At the PBEsol level, cubic hafnium pyrovanadate (space group Pa-3, #205) shows a static dielectric constant of 15.2.

At the PBEsol level, BaSrHgSb2 (space group Cmc21, #36) (remark: without LO-TO splitting) shows a highest zone-center phonon of 151 cm-1.

At the PBEsol level, Na2CdSTe (space group P3m1) (+1.12% shear strain between [1-100] and [0001]) shows an energy relative to the unstrained cell of 0.146 meV/atom and a shear stress of 0.163 GPa.

According to HSE06, IrPdCuAl (space group F-43m, #216) (under uniaxial strain of -1% in the [110] direction) has a lowest optical phonon at the zone centre (negative if imaginary) of 157.9 cm⁻¹.

According to BLYP, Ca3PF3 (space group P21/m) (remark: doubtful: it includes the strain energy of another functional's geometry) has a formation energy of -3.01 eV/atom.

According to r2SCAN, zinc tin nitride (ZnSnN2) (space group R-3m, #166) has a formation energy of 0.16 eV/atom.

At the r2SCAN level, CdSnZn2Te4 (space group I-4, #82) (under uniaxial strain of +1.5% in the [001] direction) shows a calculated smallest direct gap of 1.494 eV.

According to AM05, ordered Cd0.5Mg0.5S0.25Te0.75 (space group P3m1, #156) (remark: doubtful: it includes the strain energy of another functional's geometry) has a formation energy of -0.66 eV/atom.

According to PBEsol, PdCuIn4 (space group P4/mmm, #123) has a shear modulus (Hill average) of 30.51 GPa, a Young's modulus (Hill average) of 81.31 GPa, an elastic constant C11 of 116.4 GPa, an elastic constant C12 of 62.80 GPa, an elastic constant C13 of 61.86 GPa and an elastic constant C33 of 123.0 GPa.

According to PET-OMAD-S (machine-learned potential), CaZnAl (space group Imma) (remark: without LO-TO splitting) has a highest zone-center phonon of 313 cm-1.

According to PET-OMat-S (machine-learned potential), RhNiCu2 (space group Pmm2, #25) has a bulk modulus of 173 GPa.

At the PBEsol level, Mo2InSn3 (space group Fmm2, #42) shows a density of states within about 0.2 eV of the Fermi level of 0.609 states/eV per atom, a shear modulus (Hill average) of 69.08 GPa, a Young's modulus (Hill average) of 174.5 GPa, a Poisson's ratio (Hill average) of 0.263, a longitudinal speed of sound in a polycrystal of 4.895 km/s and a transverse speed of sound in a polycrystal of 2.775 km/s.

According to r2SCAN, BaScLiSSe2 (space group Cmcm) (+1% biaxial strain in the (100) plane) (remark: without LO-TO splitting) has a highest zone-center phonon of 434 cm-1.

At the r2SCAN level, ordered Mg0.4Zn0.6S0.6Te0.4 (space group R3m, #160) shows a hole mass (harmonic mean over directions) of 0.333 m_e.

At the HSE06 level, Cu2CdGeTeSSe2 (space group Cm) shows a volume of 23.8 Å³/atom.

At the r2SCAN level, YFe2Zn (space group R3m, #160) (remark: doubtful) shows a lowest optical phonon at the zone centre (negative if imaginary) of 94.27 cm⁻¹.

According to Stillinger-Weber (force field), Zn3SSe2 (space group Cmc21, #36) has a volume of 21.9 Å³/atom.

According to PET-OMAD-S (machine-learned potential), BaGeS2 (space group Pm, #6) has a bulk modulus of 42 GPa.

According to B1WC, RbAu3S2 (space group P-3m1, #164) has a calculated band gap of 2.94 eV.

At the r2SCAN level, MgHg2S3 (space group Imm2, #44) (remark: without LO-TO splitting) shows a highest zone-center phonon of 346 cm-1.

According to r²SCAN+SOC, HfAlB4 (space group P6/mmm, #191) ((1+1) SL) has a volume of 9.2 Å³/atom.

At the HISS level, MgRh2Al (space group P4/mmm, #123) (remark: without LO-TO splitting) shows a highest zone-center phonon of 378 cm-1.

According to optB88-vdW, NbZr3C2N2 (space group Cmmm, #65) (cell parameters taken from HfZr3C2N2) has a density of states within about 0.2 eV of the Fermi level of 0.338 states/eV per atom.

At the PBEsol level, RbKAuSb (space group P21/m) (remark: doubtful) shows a mean electronic relative permittivity of 7.723 and a long-wavelength refractive index (mean over directions) of 2.779.

According to PBEsol, YIn2GaO6 (space group P-6m2, #187) has an elastic constant C33 of 226.4 GPa, an elastic constant C44 of 56.13 GPa, a Poisson's ratio (Hill average) of 0.362, a longitudinal speed of sound in a polycrystal of 5.976 km/s, a transverse speed of sound in a polycrystal of 2.780 km/s and an elastic Debye temperature of 395.7 K.

At the LDA level, MgBe2ZnS4 (space group P-42m) (+2% biaxial strain in the (001) plane) shows an energy relative to the unstrained cell of 4.410 meV/atom and a mean in-plane stress, positive in tension of 2.101 GPa.

According to HSE06, K2CaCdSb2 (space group P-4m2, #115) has a calculated band gap of 1.29 eV.

At the PBEsol level, V2AgGa (space group P4/mmm, #123) shows a resistivity at 300 K of 26.5 μΩ cm.

At the r²SCAN-L level, titanium nitride (TiN) (under +3.6% shear between [001] and [110]) shows a density of states within about 0.2 eV of the Fermi level of 0.433 states/eV per atom, a mean Fermi velocity of 6.770 10⁵ m/s, an energy relative to the unstrained cell of 6.677 meV/atom and a shear stress of 6.146 GPa.

At the LAK level, Rb2Na2HgAs2 (space group R-3m, #166) shows a formation energy of -0.42 eV/atom.

According to optB88-vdW, HfZrGe2As2 (space group P4mm) has a volume of 19.3 Å³/atom.

At the PBEsol level, B2PSb (space group R3m, #160) shows a volume of 14.6 Å³/atom.